Relaxed structures from a DFT study of W at the coincidence interface of Ir(111) with two sheets of graphene

They can include metastable forms and reference structures, such as a clean host or a free molecule. Learned potentials proposed many of the starting structures, and made any amorphous part.

A periodic cell (Ir107W), relaxed in r2SCAN+rVV10:
108
Lattice="11.4992 0 0 0 11.4992 0 0 0 11.4992" pbc="T T T"
Ir 0.002 -0.001 -0.001
Ir 3.83 0 0.001
W 7.666 0 0
Ir 1.916 1.915 0
Ir 5.76 1.906 0
Ir 9.572 1.905 0
Ir 7.666 3.835 0.001
Ir 0.018 3.851 0
Ir 3.814 3.852 -0.001
Ir 1.916 5.749 0
Ir 5.751 5.749 0
Ir 9.58 5.75 0
Ir 0.018 7.647 0.001
Ir 3.814 7.647 0
Ir 7.665 7.664 0
Ir 1.916 9.584 0
Ir 5.76 9.594 0.001
Ir 9.571 9.593 0.001
Ir 1.916 -0.001 1.915
Ir 5.759 0 1.907
Ir 9.573 -0.001 1.907
Ir 3.836 1.917 1.917
Ir 7.665 1.906 1.906
Ir 11.496 1.916 1.917
Ir 1.916 3.831 1.92
Ir 5.749 3.83 1.916
Ir 9.582 3.829 1.917
Ir 3.835 5.749 1.921
Ir 7.666 5.75 1.915
Ir 11.497 5.749 1.92
Ir 1.916 7.668 1.92
Ir 5.75 7.669 1.917
Ir 9.582 7.669 1.917
Ir 3.836 9.582 1.917
Ir 7.666 9.592 1.906
Ir 11.496 9.583 1.917
Ir 7.665 -0.001 3.836
Ir 1.916 1.92 3.832
Ir 5.749 1.917 3.83
Ir 9.582 1.916 3.831
Ir 3.834 3.831 3.832
Ir 11.497 3.832 3.832
Ir 1.916 5.749 3.835
Ir 5.745 5.75 3.831
Ir 9.586 5.749 3.832
Ir 3.834 7.668 3.831
Ir 11.497 7.668 3.832
Ir 1.916 9.579 3.832
Ir 5.749 9.582 3.83
Ir 9.582 9.582 3.83
Ir 0.018 0.001 3.851
Ir 3.814 -0.001 3.852
Ir 7.665 3.851 3.852
Ir 7.666 7.647 3.852
Ir 1.916 0 5.75
Ir 5.751 0 5.749
Ir 7.666 1.915 5.75
Ir 11.497 1.919 5.75
Ir 1.916 3.834 5.75
Ir 9.586 3.831 5.75
Ir 0.001 5.749 5.75
Ir 3.831 5.749 5.75
Ir 7.666 5.749 5.75
Ir 1.916 7.665 5.75
Ir 5.745 7.668 5.75
Ir 9.585 7.668 5.75
Ir 3.835 9.579 5.75
Ir 7.665 9.584 5.75
Ir 11.497 9.579 5.75
Ir 9.58 0 5.75
Ir 3.834 1.92 5.75
Ir 5.746 3.831 5.75
Ir 0.018 0 7.648
Ir 3.814 -0.001 7.648
Ir 7.665 3.852 7.648
Ir 7.666 7.647 7.648
Ir 7.666 0 7.664
Ir 1.916 1.92 7.668
Ir 5.749 1.916 7.669
Ir 9.582 1.916 7.67
Ir 3.834 3.831 7.668
Ir 11.497 3.831 7.668
Ir 1.916 5.749 7.664
Ir 5.745 5.75 7.668
Ir 9.586 5.749 7.668
Ir 3.834 7.667 7.668
Ir 11.497 7.667 7.668
Ir 1.916 9.579 7.668
Ir 5.749 9.583 7.669
Ir 9.582 9.582 7.67
Ir 1.916 0 9.585
Ir 5.758 0 9.593
Ir 9.572 0 9.592
Ir 3.836 1.916 9.583
Ir 7.665 1.906 9.594
Ir 11.495 1.917 9.583
Ir 1.916 3.83 9.58
Ir 5.749 3.83 9.583
Ir 9.582 3.829 9.583
Ir 3.835 5.75 9.579
Ir 7.665 5.749 9.585
Ir 11.497 5.75 9.579
Ir 1.916 7.668 9.579
Ir 5.749 7.67 9.583
Ir 9.582 7.669 9.583
Ir 3.836 9.583 9.583
Ir 7.666 9.593 9.594
Ir 11.495 9.582 9.583

A periodic cell (Ir108W), relaxed in r2SCAN+rVV10:
109
Lattice="11.4992 0 0 0 11.4992 0 0 0 11.4992" pbc="T T T"
Ir 0.01 0.047 0.045
Ir 0.011 3.787 0.047
Ir 5.765 -0.001 1.915
W 1.308 1.918 1.922
Ir 3.942 1.916 1.914
Ir 7.684 1.918 1.917
Ir 10.57 1.914 1.909
Ir 5.766 3.834 1.915
Ir 9.504 4.083 1.918
Ir 2.004 4.175 1.914
Ir 3.942 5.797 1.915
Ir 7.613 5.786 1.914
Ir 11.497 5.797 1.915
Ir 1.943 7.666 1.915
Ir 5.765 7.666 1.915
Ir 9.581 7.667 1.915
Ir 3.941 9.537 1.916
Ir 7.611 9.546 1.915
Ir 11.497 9.537 1.915
Ir 2.003 11.159 1.913
Ir 9.5 11.247 1.916
Ir 0.009 0.048 3.784
Ir 5.766 1.917 3.831
Ir 0.01 3.788 3.786
Ir 3.847 3.843 3.842
Ir 7.673 3.841 3.84
Ir 5.767 5.763 3.848
Ir 0.01 7.666 3.843
Ir 3.85 7.667 3.843
Ir 7.674 7.666 3.839
Ir 5.766 9.571 3.848
Ir 3.845 11.491 3.842
Ir 7.674 11.493 3.84
Ir 1.933 5.788 3.882
Ir 9.588 5.777 3.853
Ir 1.932 9.545 3.881
Ir 9.588 9.556 3.853
Ir 9.505 1.919 4.079
Ir 2.005 1.917 4.176
Ir 9.594 7.666 5.747
Ir 3.943 1.917 5.796
Ir 7.613 1.916 5.783
Ir 11.496 1.916 5.795
Ir 1.934 3.885 5.788
Ir 5.767 3.85 5.762
Ir 9.588 3.856 5.775
Ir 0.004 5.759 5.757
Ir 3.85 5.761 5.758
Ir 7.681 5.759 5.756
Ir 1.923 7.666 5.757
Ir 5.763 7.667 5.76
Ir 0.005 9.574 5.757
Ir 3.849 9.572 5.759
Ir 7.682 9.575 5.756
Ir 1.931 11.449 5.787
Ir 5.766 11.483 5.762
Ir 9.589 11.478 5.774
Ir 1.944 1.918 7.665
Ir 5.765 1.917 7.664
Ir 9.58 1.916 7.665
Ir 0.011 3.844 7.665
Ir 3.85 3.844 7.666
Ir 7.674 3.842 7.664
Ir 9.596 5.747 7.664
Ir 1.924 5.759 7.666
Ir 5.763 5.761 7.665
Ir 0.007 7.667 7.665
Ir 3.836 7.666 7.665
Ir 7.693 7.667 7.665
Ir 1.923 9.575 7.665
Ir 5.764 9.572 7.665
Ir 9.595 9.585 7.664
Ir 0.009 11.49 7.665
Ir 3.849 11.488 7.665
Ir 7.673 11.493 7.663
Ir 3.941 1.918 9.535
Ir 7.611 1.917 9.543
Ir 11.497 1.918 9.535
Ir 1.931 3.884 9.543
Ir 1.931 11.45 9.543
Ir 5.768 3.85 9.568
Ir 9.589 3.855 9.554
Ir 0.005 5.759 9.572
Ir 3.848 5.761 9.571
Ir 7.68 5.758 9.573
Ir 1.925 7.667 9.572
Ir 5.764 7.667 9.569
Ir 9.596 7.668 9.584
Ir 0.005 9.574 9.572
Ir 3.849 9.572 9.57
Ir 7.68 9.575 9.574
Ir 5.766 11.483 9.567
Ir 9.587 11.478 9.553
Ir 2.002 1.917 11.16
Ir 9.5 1.917 11.245
Ir 1.933 5.79 11.448
Ir 1.933 9.545 11.447
Ir 5.765 1.917 11.498
Ir 3.847 3.844 11.487
Ir 7.675 3.84 11.49
Ir 5.767 5.763 11.481
Ir 9.588 5.776 11.476
Ir 0.009 7.667 11.486
Ir 3.849 7.666 11.488
Ir 7.674 7.666 11.49
Ir 5.765 9.57 11.481
Ir 9.587 9.558 11.476
Ir 3.847 11.489 11.487
Ir 7.674 11.493 11.49

A periodic cell (C64Ir77W), relaxed in r2SCAN+rVV10 with the first 45 atoms held:
142
Lattice="9.4881 2.3477 0 -6.7772 7.0431 0 0 0 21.2201" pbc="T T T"
C 3.05 2.923 15.639
C 5.421 3.511 15.639
C 4.066 3.901 15.63
C 3.727 5.27 15.639
C 1.017 0.967 15.684
C 3.389 1.554 15.655
C 5.76 2.142 15.655
C 0.678 2.336 15.676
C -0.678 2.728 15.681
C 8.132 2.728 15.684
C 1.695 3.314 15.655
C -1.017 4.097 15.677
C 7.792 4.097 15.676
C -2.373 4.488 15.678
C 6.437 4.489 15.655
C 1.356 4.683 15.658
C 0 5.075 15.678
C 2.372 5.661 15.655
C -2.712 5.858 15.677
C 6.098 5.858 15.658
C -4.067 6.249 15.681
C 4.743 6.248 15.655
C -0.339 6.445 15.677
C -1.695 6.837 15.678
C 2.033 7.031 15.676
C 0.677 7.423 15.681
C -4.405 7.619 15.676
C 4.404 7.618 15.676
C 3.049 8.009 15.684
C -2.033 8.207 15.658
C 0.338 8.793 15.676
C 2.71 9.379 15.696
Ir -1.356 2.334 19.129
Ir 1.353 2.339 19.13
Ir 4.063 2.337 19.133
Ir 6.775 2.333 19.13
Ir -2.71 4.682 19.129
Ir 0 4.686 19.129
Ir 2.712 4.686 19.133
Ir 5.422 4.681 19.133
Ir -4.069 7.033 19.129
Ir -1.358 7.031 19.129
Ir 1.357 7.033 19.129
Ir 4.069 7.032 19.13
Ir 2.71 9.379 19.128
Ir -0.004 1.554 0.079
Ir 2.71 1.554 0.082
Ir 5.422 1.552 0.078
Ir -1.357 3.902 0.081
Ir 1.352 3.902 0.081
Ir 4.065 3.904 0.083
Ir 6.779 3.902 0.079
Ir -5.424 6.249 0.08
Ir -2.712 6.249 0.08
Ir -0.002 6.252 0.078
Ir 2.711 6.254 0.079
Ir 5.421 6.251 0.081
Ir 1.355 8.598 0.084
Ir 1.365 0.78 2.268
Ir -2.711 3.118 2.283
Ir -0.003 3.118 2.285
Ir 2.71 3.12 2.287
Ir 5.41 3.125 2.267
Ir 8.131 3.117 2.285
Ir -4.07 5.469 2.283
Ir -1.354 5.469 2.283
Ir 1.356 5.455 2.267
Ir 4.065 5.471 2.284
Ir -2.709 7.814 2.285
Ir 0.003 7.816 2.284
Ir 2.708 7.818 2.285
Ir -1.356 2.333 4.508
Ir 1.353 2.339 4.513
Ir 4.064 2.333 4.513
Ir 6.786 2.331 4.512
Ir -2.712 4.684 4.515
Ir 0 4.684 4.515
Ir 2.713 4.683 4.512
Ir 5.42 4.682 4.514
Ir -4.068 7.032 4.516
Ir -1.354 7.032 4.508
Ir 1.354 7.042 4.513
Ir 4.063 7.032 4.507
Ir 2.701 9.373 4.513
Ir -0.007 1.529 6.708
Ir 2.684 1.55 6.71
Ir 5.445 1.561 6.71
Ir -1.364 3.876 6.708
Ir 1.367 3.924 6.71
Ir 4.081 3.88 6.71
Ir 6.793 3.881 6.708
Ir -5.448 6.243 6.708
Ir -2.684 6.254 6.707
Ir 0.01 6.273 6.71
Ir 2.692 6.265 6.708
Ir 5.403 6.267 6.707
W 1.354 8.596 6.783
Ir 1.352 0.768 8.889
Ir -2.72 3.134 8.874
Ir 0.005 3.134 8.867
Ir 2.711 3.117 8.871
Ir 5.426 3.12 8.893
Ir 8.133 3.103 8.898
Ir -4.053 5.467 8.872
Ir -1.362 5.452 8.875
Ir 1.355 5.472 8.893
Ir 4.075 5.458 8.87
Ir -2.726 7.807 8.869
Ir 0.011 7.828 8.9
Ir 2.69 7.823 8.898
C 2.418 0.615 12.349
C 4.791 1.201 12.322
C 2.079 1.984 12.344
C 4.452 2.57 12.319
C 3.096 2.962 12.32
C -1.986 3.157 12.328
C 6.825 3.156 12.345
C -3.342 3.548 12.319
C 5.469 3.548 12.319
C 0.386 3.744 12.332
C -0.97 4.135 12.327
C 2.758 4.332 12.318
C 1.403 4.722 12.324
C -3.68 4.919 12.324
C 5.131 4.918 12.316
C -5.036 5.311 12.344
C 3.775 5.31 12.314
C -1.308 5.505 12.314
C -2.664 5.897 12.324
C 1.065 6.093 12.33
C -0.291 6.483 12.326
C 3.436 6.68 12.337
C 2.081 7.071 12.35
C -3.003 7.266 12.328
C -0.629 7.853 12.33
C 0.047 0.027 12.38
C -0.292 1.396 12.369
C -1.647 1.786 12.351
C 7.164 1.788 12.356
C 0.724 2.374 12.352
C -5.375 6.68 12.365
C 1.743 8.44 12.371

A periodic cell (C64Ir77W), relaxed in r2SCAN+rVV10 with the first 45 atoms held:
142
Lattice="9.4881 2.3477 0 -6.7772 7.0431 0 0 0 21.2201" pbc="T T T"
C 3.05 2.923 15.639
C 5.421 3.511 15.639
C 4.066 3.901 15.63
C 3.727 5.27 15.639
C 1.017 0.967 15.684
C 3.389 1.554 15.655
C 5.76 2.142 15.655
C 0.678 2.336 15.676
C -0.678 2.728 15.681
C 8.132 2.728 15.684
C 1.695 3.314 15.655
C -1.017 4.097 15.677
C 7.792 4.097 15.676
C -2.373 4.488 15.678
C 6.437 4.489 15.655
C 1.356 4.683 15.658
C 0 5.075 15.678
C 2.372 5.661 15.655
C -2.712 5.858 15.677
C 6.098 5.858 15.658
C -4.067 6.249 15.681
C 4.743 6.248 15.655
C -0.339 6.445 15.677
C -1.695 6.837 15.678
C 2.033 7.031 15.676
C 0.677 7.423 15.681
C -4.405 7.619 15.676
C 4.404 7.618 15.676
C 3.049 8.009 15.684
C -2.033 8.207 15.658
C 0.338 8.793 15.676
C 2.71 9.379 15.696
Ir -1.356 2.334 19.129
Ir 1.353 2.339 19.13
Ir 4.063 2.337 19.133
Ir 6.775 2.333 19.13
Ir -2.71 4.682 19.129
Ir 0 4.686 19.129
Ir 2.712 4.686 19.133
Ir 5.422 4.681 19.133
Ir -4.069 7.033 19.129
Ir -1.358 7.031 19.129
Ir 1.357 7.033 19.129
Ir 4.069 7.032 19.13
Ir 2.71 9.379 19.128
Ir 0 1.552 0.079
Ir 2.708 1.554 0.083
Ir 5.419 1.552 0.079
Ir -1.357 3.904 0.081
Ir 1.355 3.903 0.079
Ir 4.062 3.902 0.079
Ir 6.778 3.901 0.082
Ir 5.419 6.25 0.081
Ir -5.425 6.252 0.079
Ir -2.712 6.253 0.077
Ir -0.001 6.251 0.08
Ir 2.709 6.251 0.082
Ir 1.355 8.597 0.082
Ir 1.358 0.773 2.285
Ir -2.712 3.12 2.286
Ir -0.013 3.125 2.267
Ir 2.708 3.117 2.284
Ir 5.431 3.127 2.267
Ir 8.134 3.118 2.286
Ir -4.066 5.455 2.267
Ir -1.357 5.471 2.284
Ir 1.354 5.465 2.283
Ir 4.063 5.466 2.284
Ir -2.715 7.818 2.284
Ir -0.004 7.816 2.283
Ir 2.712 7.817 2.284
Ir -1.359 2.333 4.514
Ir 1.364 2.331 4.512
Ir 4.056 2.33 4.512
Ir 6.775 2.336 4.515
Ir -2.709 4.683 4.513
Ir -0.002 4.682 4.515
Ir 2.709 4.681 4.506
Ir 5.418 4.686 4.512
Ir -4.068 7.042 4.513
Ir -1.359 7.032 4.508
Ir 1.353 7.031 4.515
Ir 4.066 7.032 4.515
Ir 2.712 9.38 4.508
Ir 5.394 1.548 6.709
Ir 0.024 1.56 6.709
Ir -1.342 3.88 6.712
Ir 1.372 3.881 6.708
Ir 4.058 3.877 6.708
Ir 6.748 3.899 6.71
Ir 2.701 6.222 6.707
Ir -5.413 6.271 6.709
Ir -2.73 6.265 6.709
Ir -0.019 6.268 6.708
Ir 5.431 6.27 6.71
Ir 1.38 8.602 6.706
W 2.711 1.553 6.783
Ir 1.369 0.779 8.897
Ir -2.712 3.12 8.87
Ir 0.006 3.116 8.892
Ir 2.711 3.099 8.901
Ir 5.418 3.121 8.893
Ir 8.118 3.116 8.864
Ir -4.069 5.468 8.892
Ir -1.346 5.457 8.87
Ir 1.343 5.481 8.874
Ir 4.064 5.481 8.87
Ir -2.729 7.82 8.9
Ir 0.012 7.82 8.873
Ir 2.7 7.8 8.87
C 4.468 2.531 12.321
C 3.112 2.922 12.321
C -1.97 3.117 12.335
C 6.841 3.117 12.342
C -3.326 3.509 12.325
C 5.485 3.509 12.318
C 0.401 3.704 12.333
C -0.954 4.095 12.332
C 2.774 4.292 12.314
C 1.418 4.683 12.32
C -3.665 4.88 12.331
C 5.147 4.879 12.317
C -5.02 5.271 12.347
C 3.791 5.271 12.312
C -1.293 5.466 12.319
C -2.649 5.858 12.33
C 1.08 6.053 12.324
C -0.275 6.444 12.325
C 3.452 6.641 12.336
C 2.097 7.031 12.342
C -2.988 7.227 12.334
C -0.614 7.813 12.326
C -1.971 8.205 12.325
C 0.403 8.791 12.346
C -0.276 1.357 12.369
C -1.632 1.747 12.352
C 2.095 1.944 12.351
C 0.739 2.335 12.356
C -5.359 6.641 12.367
C -6.714 7.031 12.373
C -4.344 7.619 12.357
C 1.758 8.401 12.36

A periodic cell (C64Ir77W), relaxed in r2SCAN+rVV10 with the first 45 atoms held:
142
Lattice="9.4881 2.3477 0 -6.7772 7.0431 0 0 0 21.2201" pbc="T T T"
C 3.05 2.923 15.639
C 5.421 3.511 15.639
C 4.066 3.901 15.63
C 3.727 5.27 15.639
C 1.017 0.967 15.684
C 3.389 1.554 15.655
C 5.76 2.142 15.655
C 0.678 2.336 15.676
C -0.678 2.728 15.681
C 8.132 2.728 15.684
C 1.695 3.314 15.655
C -1.017 4.097 15.677
C 7.792 4.097 15.676
C -2.373 4.488 15.678
C 6.437 4.489 15.655
C 1.356 4.683 15.658
C 0 5.075 15.678
C 2.372 5.661 15.655
C -2.712 5.858 15.677
C 6.098 5.858 15.658
C -4.067 6.249 15.681
C 4.743 6.248 15.655
C -0.339 6.445 15.677
C -1.695 6.837 15.678
C 2.033 7.031 15.676
C 0.677 7.423 15.681
C -4.405 7.619 15.676
C 4.404 7.618 15.676
C 3.049 8.009 15.684
C -2.033 8.207 15.658
C 0.338 8.793 15.676
C 2.71 9.379 15.696
Ir -1.356 2.334 19.129
Ir 1.353 2.339 19.13
Ir 4.063 2.337 19.133
Ir 6.775 2.333 19.13
Ir -2.71 4.682 19.129
Ir 0 4.686 19.129
Ir 2.712 4.686 19.133
Ir 5.422 4.681 19.133
Ir -4.069 7.033 19.129
Ir -1.358 7.031 19.129
Ir 1.357 7.033 19.129
Ir 4.069 7.032 19.13
Ir 2.71 9.379 19.128
Ir -0.002 1.556 0.079
Ir 2.71 1.558 0.079
Ir 5.421 1.555 0.081
Ir -1.355 3.899 0.078
Ir 1.354 3.903 0.083
Ir 4.064 3.901 0.08
Ir 6.777 3.901 0.081
Ir -5.425 6.25 0.082
Ir 5.422 6.25 0.081
Ir -2.713 6.252 0.081
Ir 0.001 6.251 0.078
Ir 2.707 6.251 0.079
Ir 1.354 8.598 0.082
Ir 1.356 0.76 2.268
Ir -2.709 3.119 2.285
Ir 0.002 3.121 2.284
Ir 2.707 3.123 2.284
Ir 5.418 3.121 2.283
Ir 8.134 3.122 2.284
Ir -4.067 5.468 2.287
Ir -1.368 5.473 2.267
Ir 1.353 5.465 2.284
Ir 4.075 5.476 2.267
Ir -2.712 7.819 2.284
Ir -0.001 7.813 2.284
Ir 2.707 7.813 2.286
Ir -1.355 2.337 4.508
Ir 1.354 2.347 4.512
Ir 4.063 2.337 4.507
Ir 6.776 2.336 4.515
Ir -2.714 4.681 4.514
Ir 0.009 4.679 4.513
Ir 2.7 4.678 4.512
Ir 5.42 4.685 4.514
Ir -4.064 7.031 4.513
Ir -1.357 7.03 4.516
Ir 1.354 7.029 4.508
Ir 4.063 7.035 4.513
Ir 2.711 9.38 4.516
Ir 0.01 1.578 6.709
Ir 2.693 1.57 6.708
Ir 5.402 1.573 6.707
Ir -1.331 3.908 6.71
Ir 4.039 3.896 6.708
Ir 6.802 3.908 6.706
Ir -2.697 6.227 6.712
Ir 0.015 6.229 6.71
Ir 2.703 6.224 6.709
Ir 5.393 6.245 6.71
Ir -5.412 6.271 6.71
Ir 1.345 8.572 6.707
W 1.356 3.901 6.783
Ir 1.356 0.773 8.889
Ir -2.726 3.116 8.868
Ir 0.016 3.13 8.9
Ir 2.695 3.126 8.9
Ir 5.436 3.125 8.874
Ir 8.126 3.107 8.87
Ir 1.353 5.449 8.901
Ir -4.071 5.465 8.87
Ir -1.353 5.465 8.895
Ir 4.06 5.466 8.894
Ir -2.702 7.804 8.869
Ir -0.013 7.831 8.874
Ir 2.708 7.83 8.865
C 4.805 1.211 12.32
C 7.178 1.797 12.346
C 2.093 1.993 12.346
C 4.466 2.58 12.314
C 3.11 2.971 12.319
C -1.972 3.166 12.333
C 6.839 3.166 12.34
C -3.328 3.558 12.323
C 5.483 3.558 12.315
C 0.4 3.753 12.339
C -0.956 4.144 12.333
C 2.772 4.341 12.321
C 1.417 4.732 12.328
C -3.666 4.929 12.33
C 5.145 4.928 12.317
C -5.022 5.32 12.348
C 3.789 5.32 12.317
C -1.294 5.515 12.318
C -2.651 5.907 12.328
C 1.079 6.102 12.328
C -0.277 6.493 12.325
C 3.451 6.69 12.339
C 2.095 7.081 12.344
C -2.989 7.276 12.329
C -0.616 7.862 12.325
C 0.061 0.037 12.375
C 2.432 0.624 12.351
C -0.278 1.406 12.369
C -1.633 1.796 12.351
C 0.738 2.384 12.357
C -5.361 6.689 12.365
C 1.756 8.45 12.361

A periodic cell (C64Ir77W), relaxed in r2SCAN+rVV10 with the first 45 atoms held:
142
Lattice="9.4881 2.3477 0 -6.7772 7.0431 0 0 0 21.2201" pbc="T T T"
C 3.05 2.923 15.639
C 5.421 3.511 15.639
C 4.066 3.901 15.63
C 3.727 5.27 15.639
C 1.017 0.967 15.684
C 3.389 1.554 15.655
C 5.76 2.142 15.655
C 0.678 2.336 15.676
C -0.678 2.728 15.681
C 8.132 2.728 15.684
C 1.695 3.314 15.655
C -1.017 4.097 15.677
C 7.792 4.097 15.676
C -2.373 4.488 15.678
C 6.437 4.489 15.655
C 1.356 4.683 15.658
C 0 5.075 15.678
C 2.372 5.661 15.655
C -2.712 5.858 15.677
C 6.098 5.858 15.658
C -4.067 6.249 15.681
C 4.743 6.248 15.655
C -0.339 6.445 15.677
C -1.695 6.837 15.678
C 2.033 7.031 15.676
C 0.677 7.423 15.681
C -4.405 7.619 15.676
C 4.404 7.618 15.676
C 3.049 8.009 15.684
C -2.033 8.207 15.658
C 0.338 8.793 15.676
C 2.71 9.379 15.696
Ir -1.356 2.334 19.129
Ir 1.353 2.339 19.13
Ir 4.063 2.337 19.133
Ir 6.775 2.333 19.13
Ir -2.71 4.682 19.129
Ir 0 4.686 19.129
Ir 2.712 4.686 19.133
Ir 5.422 4.681 19.133
Ir -4.069 7.033 19.129
Ir -1.358 7.031 19.129
Ir 1.357 7.033 19.129
Ir 4.069 7.032 19.13
Ir 2.71 9.379 19.128
Ir 0 1.557 0.079
Ir 2.709 1.555 0.082
Ir 5.42 1.554 0.081
Ir -1.356 3.902 0.082
Ir 1.353 3.901 0.079
Ir 4.065 3.902 0.082
Ir 6.776 3.903 0.079
Ir 5.423 6.248 0.078
Ir -5.424 6.252 0.082
Ir -2.711 6.25 0.078
Ir -0.004 6.25 0.078
Ir 2.711 6.25 0.082
Ir 1.353 8.597 0.082
Ir 1.354 0.775 2.285
Ir -2.708 3.121 2.284
Ir -0.003 3.123 2.284
Ir 2.707 3.121 2.283
Ir 5.424 3.121 2.283
Ir 8.133 3.107 2.268
Ir -4.079 5.472 2.267
Ir -1.358 5.464 2.284
Ir 1.365 5.475 2.267
Ir 4.069 5.466 2.285
Ir -2.711 7.813 2.283
Ir -0.003 7.813 2.285
Ir 2.71 7.815 2.287
Ir -1.357 2.346 4.512
Ir 1.352 2.337 4.507
Ir 4.065 2.336 4.514
Ir 6.778 2.336 4.515
Ir -2.701 4.678 4.513
Ir -0.01 4.678 4.513
Ir 2.709 4.684 4.514
Ir 5.423 4.685 4.507
Ir -4.067 7.029 4.516
Ir -1.356 7.028 4.508
Ir 1.353 7.034 4.513
Ir 4.064 7.028 4.514
Ir 2.714 9.379 4.514
Ir 5.412 1.529 6.708
Ir -0.018 1.57 6.708
Ir 2.694 1.572 6.707
Ir 1.33 3.896 6.708
Ir 4.092 3.906 6.706
Ir 6.787 3.925 6.709
Ir -5.408 6.226 6.711
Ir -2.695 6.228 6.71
Ir -0.007 6.224 6.71
Ir 2.683 6.244 6.71
Ir 5.446 6.255 6.709
Ir 1.365 8.619 6.71
W -1.356 3.901 6.784
Ir 1.367 0.759 8.865
Ir -2.696 3.131 8.902
Ir -0.014 3.127 8.899
Ir 2.727 3.12 8.874
Ir 5.415 3.106 8.874
Ir 8.134 3.125 8.889
Ir -1.356 5.449 8.902
Ir -4.066 5.462 8.893
Ir 1.351 5.466 8.893
Ir 4.049 5.461 8.87
Ir -2.722 7.826 8.875
Ir -0.001 7.832 8.868
Ir 2.706 7.815 8.867
C 2.417 0.629 12.346
C 4.791 1.215 12.321
C 2.079 1.998 12.337
C 0.723 2.388 12.35
C 4.452 2.584 12.314
C 3.095 2.976 12.313
C -1.986 3.171 12.338
C 6.825 3.17 12.345
C -3.342 3.563 12.324
C 5.469 3.562 12.316
C 0.385 3.758 12.335
C -0.971 4.149 12.337
C 2.757 4.346 12.315
C 1.402 4.737 12.323
C -3.681 4.933 12.329
C 5.13 4.932 12.314
C -5.037 5.325 12.347
C 3.774 5.324 12.312
C -1.309 5.519 12.321
C -2.665 5.911 12.328
C 1.064 6.107 12.33
C -0.292 6.497 12.328
C 3.436 6.694 12.339
C 2.081 7.085 12.348
C -3.004 7.281 12.327
C -0.63 7.867 12.329
C 0.046 0.041 12.376
C -0.293 1.41 12.369
C -1.648 1.801 12.356
C 7.164 1.802 12.351
C -5.376 6.694 12.363
C 1.742 8.454 12.367

A periodic cell (C64Ir77W), relaxed in r2SCAN+rVV10 with the first 45 atoms held:
142
Lattice="9.4881 2.3477 0 -6.7772 7.0431 0 0 0 21.2201" pbc="T T T"
C 3.05 2.923 15.639
C 5.421 3.511 15.639
C 4.066 3.901 15.63
C 3.727 5.27 15.639
C 1.017 0.967 15.684
C 3.389 1.554 15.655
C 5.76 2.142 15.655
C 0.678 2.336 15.676
C -0.678 2.728 15.681
C 8.132 2.728 15.684
C 1.695 3.314 15.655
C -1.017 4.097 15.677
C 7.792 4.097 15.676
C -2.373 4.488 15.678
C 6.437 4.489 15.655
C 1.356 4.683 15.658
C 0 5.075 15.678
C 2.372 5.661 15.655
C -2.712 5.858 15.677
C 6.098 5.858 15.658
C -4.067 6.249 15.681
C 4.743 6.248 15.655
C -0.339 6.445 15.677
C -1.695 6.837 15.678
C 2.033 7.031 15.676
C 0.677 7.423 15.681
C -4.405 7.619 15.676
C 4.404 7.618 15.676
C 3.049 8.009 15.684
C -2.033 8.207 15.658
C 0.338 8.793 15.676
C 2.71 9.379 15.696
Ir -1.356 2.334 19.129
Ir 1.353 2.339 19.13
Ir 4.063 2.337 19.133
Ir 6.775 2.333 19.13
Ir -2.71 4.682 19.129
Ir 0 4.686 19.129
Ir 2.712 4.686 19.133
Ir 5.422 4.681 19.133
Ir -4.069 7.033 19.129
Ir -1.358 7.031 19.129
Ir 1.357 7.033 19.129
Ir 4.069 7.032 19.13
Ir 2.71 9.379 19.128
Ir -0.001 1.554 0.082
Ir 2.708 1.556 0.079
Ir 5.422 1.557 0.078
Ir -1.355 3.901 0.081
Ir 1.355 3.9 0.079
Ir 4.065 3.903 0.084
Ir 6.776 3.9 0.079
Ir -2.714 6.249 0.081
Ir -5.424 6.251 0.082
Ir -0.001 6.252 0.081
Ir 2.712 6.251 0.079
Ir 5.418 6.25 0.078
Ir 1.355 8.599 0.082
Ir 1.357 0.774 2.284
Ir -2.701 3.127 2.267
Ir 0.002 3.118 2.285
Ir 2.713 3.121 2.284
Ir 5.418 3.123 2.284
Ir 8.129 3.121 2.284
Ir -4.07 5.465 2.285
Ir -1.356 5.468 2.286
Ir 1.343 5.473 2.267
Ir 4.064 5.465 2.284
Ir -2.71 7.803 2.267
Ir -0.001 7.818 2.285
Ir 2.71 7.813 2.284
Ir -1.357 2.337 4.516
Ir 1.357 2.337 4.507
Ir 4.065 2.347 4.511
Ir 6.774 2.337 4.507
Ir -2.714 4.687 4.513
Ir -0.002 4.681 4.514
Ir 2.72 4.678 4.511
Ir 5.412 4.678 4.512
Ir -4.066 7.032 4.515
Ir -1.353 7.031 4.513
Ir 1.354 7.029 4.515
Ir 4.066 7.029 4.507
Ir 2.71 9.379 4.515
Ir 0.027 1.559 6.706
Ir 2.721 1.577 6.709
Ir 5.403 1.571 6.708
Ir -1.383 3.898 6.711
Ir 1.381 3.908 6.709
Ir 6.75 3.896 6.708
Ir -5.431 6.222 6.707
Ir 0.014 6.227 6.711
Ir 2.727 6.228 6.708
Ir 5.414 6.223 6.709
Ir -2.701 6.271 6.711
Ir 1.336 8.616 6.706
W 4.066 3.901 6.782
Ir 1.35 0.753 8.87
Ir -2.714 3.12 8.893
Ir -0.012 3.114 8.867
Ir 2.725 3.127 8.901
Ir 5.406 3.13 8.9
Ir 8.149 3.125 8.87
Ir 4.063 5.449 8.901
Ir -4.067 5.479 8.867
Ir -1.357 5.467 8.872
Ir 1.356 5.465 8.893
Ir -2.71 7.817 8.893
Ir 0.009 7.808 8.867
Ir 2.697 7.828 8.87
C 2.007 1.94 12.34
C 0.652 2.331 12.346
C 4.38 2.527 12.325
C 3.024 2.918 12.323
C -2.058 3.113 12.331
C 6.753 3.113 12.341
C 5.397 3.505 12.324
C 0.314 3.701 12.331
C -1.042 4.091 12.33
C 7.769 4.091 12.347
C 2.686 4.288 12.325
C 1.331 4.679 12.328
C -3.752 4.876 12.333
C 5.059 4.875 12.325
C 3.703 5.267 12.325
C -1.38 5.462 12.322
C -2.736 5.854 12.331
C 6.074 5.853 12.327
C 0.993 6.049 12.334
C -0.363 6.44 12.332
C 3.365 6.637 12.343
C -3.075 7.223 12.332
C -4.431 7.614 12.348
C 4.38 7.615 12.349
C -0.702 7.809 12.333
C -2.058 8.201 12.327
C 0.315 8.787 12.348
C -0.364 1.352 12.361
C -5.447 6.636 12.363
C 2.009 7.027 12.35
C 1.671 8.396 12.363
C 2.686 9.374 12.372
